DFT results

At the r2SCAN+rVV10 level, Ga2SbAs (space group I-42d) shows an average Ga Bader charge of 0.56 e, an average Sb Bader charge of -0.39 e and an average As Bader charge of -0.73 e.
At the r2SCAN level, the titanium niobium germanide TiNbGe (space group P-62m, #189) shows an enthalpy of formation of -0.62 eV per atom.